With r2SCAN meta-GGA, we obtain for the (01-12) rhombohedral Sc3H2S2 surface (space group R-3m) a specific surface energy of 1.31 J/m².

With r2SCAN+rVV10, we obtain for the (011) orthorhombic BaZn2Sb2 surface (space group Pnma) a specific surface energy of 0.68 J/m².